DFT results

BEEF-vdW on rescaled rev-vdW-DF2 geometries gives the Pt(111) slab with a single N-for-Pt substitution at 4.6 Å depth (N displaced from the lattice site after relaxation) (remark: the same calculation in rev-vdW-DF2 missed its lab check on pure metals) a formation energy of substitutional N at the Pt site relative to NH$_3$(g) − 3/2 H$_2$(g) and Pt(s) of 3.29 eV.

r²SCAN+rVV10 on rescaled rev-vdW-DF2 geometries predicts that Al in place of one Mo atom 4.6 Å below the Mo(100) surface (remark: the same calculation in rev-vdW-DF2 missed its lab check on pure metals) has a formation energy of substitutional Al on the Mo site (referenced to the elemental solids) of -0.16 eV.

r²SCAN+rVV10 on rescaled rev-vdW-DF2 geometries predicts that Br in place of one Ru atom 2.1 Å below the Ru(0001) surface (remark: the same calculation in rev-vdW-DF2 missed its lab check on pure metals) has a substitution energy of Br for Ru (Br referenced to gas-phase HBr minus ½ H$_2$, Ru to solid Ru) of 4.76 eV and an E$_{segr}$ from a like site at 4.2 Å depth to this site (negative if exothermic) of 0.22 eV.

BEEF-vdW on rescaled rev-vdW-DF2 geometries gives As substituting for one Ni atom at a depth of 4.3 Å in Al-terminated NiAl(100) (remark: the same calculation in rev-vdW-DF2 missed its lab check on pure metals; the clean slab may be magnetic) an E$_{sub}$ (As from AsH$_3$(g) − 3/2 H$_2$(g), Ni to FM bulk Ni) of 2.07 eV.

r²SCAN+rVV10 on rescaled rev-vdW-DF2 geometries predicts that Sn substituting for one Pt atom at a depth of 1.0 Å in Si-terminated PtSi(011) (unit cell with b < a < c, Sn leaves the site during geometry optimization) (remark: the same calculation in rev-vdW-DF2 missed its lab check on pure metals) has a substitution energy referenced to solid α-Sn and solid Pt of 1.29 eV.

r²SCAN+rVV10 on rescaled rev-vdW-DF2 geometries gives substitutional P on one Al site 4.0 Å below the Al-terminated Al$_3$Ti(110) surface (remark: the same calculation in rev-vdW-DF2 missed its lab check on pure metals) a formation energy of substitutional P at the Al site relative to PH$_3$(g) − 3/2 H$_2$(g) and Al(s) of -0.84 eV.

r²SCAN+rVV10 on rescaled rev-vdW-DF2 geometries predicts that one As atom filling a single Co vacancy 1.9 Å beneath the Co/Si-terminated (110) facet of CoSi$_2$ (remark: the same calculation in rev-vdW-DF2 missed its lab check on pure metals; metastable, as a structure with a displaced host atom lies lower) has an E$_{sub}$ (As from AsH$_3$(g) − 3/2 H$_2$(g), Co to FM bulk Co) of 1.48 eV and an E$_{segr}$ from a like site at 3.8 Å depth to this site (negative if exothermic) of -0.14 eV.

rev-vdW-DF2 gives Al-substituted tetragonal MoSi$_2$(110) (one Mo site, 2.3 Å below the Mo/Si-terminated surface) (remark: this method missed its lab check on pure metals) a formation energy of substitutional Al on the Mo site (referenced to the elemental solids) of 2.67 eV and an E$_{segr}$ from a like site at 4.6 Å depth to this site (negative if exothermic) of -0.46 eV.

rev-vdW-DF2 predicts that the Pd(111) slab with a single C-for-Pd substitution at 4.5 Å depth (C displaced from the lattice site after relaxation) (remark: this method missed its lab check on pure metals) has a ΔE$_f$(C_Pd) vs. CH$_4$(g) − 2 H$_2$(g) and solid Pd of 2.72 eV.

rev-vdW-DF2 predicts that the W(110) slab with a single Ag-for-W substitution at 2.2 Å depth (remark: this method missed its lab check on pure metals) has a formation energy of substitutional Ag on the W site (referenced to the elemental solids) of 2.37 eV and an E$_{segr}$ from a like site at 4.4 Å depth to this site (negative if exothermic) of -0.01 eV.

RPBE on rescaled rev-vdW-DF2 geometries gives W in place of one Rh atom 4.3 Å below the Al/Rh-terminated RhAl(110) surface (remark: the same calculation in rev-vdW-DF2 missed its lab check on pure metals) a formation energy of substitutional W on the Rh site (referenced to the elemental solids) of 3.39 eV.

RPBE on rescaled rev-vdW-DF2 geometries gives ferromagnetic Ni(111) with one Ni atom at a depth of 2.0 Å replaced by Ga (remark: the same calculation in rev-vdW-DF2 missed its lab check on pure metals) an E$_{sub}$ (Ga from GaH$_3$(g) − 3/2 H$_2$(g), Ni to FM bulk Ni) of -2.09 eV and an E$_{segr}$ from a like site at 4.0 Å depth to this site (negative if exothermic) of -0.05 eV.

BEEF-vdW on rescaled rev-vdW-DF2 geometries gives a single W-for-Si substitution in the terminating Si plane of NbSi$_2$(10$\bar{1}$2) (W displaced from the lattice site after relaxation) (remark: the same calculation in rev-vdW-DF2 missed its lab check on pure metals) a formation energy of substitutional W on the Si site (referenced to the elemental solids) of 3.01 eV and an E$_{segr}$ from a like site at 4.1 Å depth to this site (negative if exothermic) of 0.60 eV.

RPBE on r²SCAN geometries predicts that Al on W's site in amorphous W36Si14N50 (mean over sites) (remark: not checked against measurements; a learned potential made the glass; the glass settled further at some sites) has a substitution energy with bulk Al and bulk W as reference states of -1.16 eV.

BEEF-vdW on rescaled rev-vdW-DF2 geometries gives N in place of one Ni atom 3.8 Å below the Si-terminated NiSi2(111) surface (N relaxes off the site) (remark: the same calculation in rev-vdW-DF2 missed its lab check on pure metals; a whole plane shifted sideways, so it may depend on the slab's size) an E$_{sub}$ (N from NH$_3$(g) − 3/2 H$_2$(g), Ni to FM bulk Ni) of 3.09 eV.

RPBE on rescaled rev-vdW-DF2 geometries predicts that the Rh(110) slab with a single Ni-for-Rh substitution at 1.2 Å depth (remark: the same calculation in rev-vdW-DF2 missed its lab check on pure metals) has an E$_f$(Ni_Rh) referenced to solid Rh and FM bulk Ni of 0.14 eV and an E$_{segr}$ from a like site at 5.2 Å depth to this site (negative if exothermic) of 0.02 eV.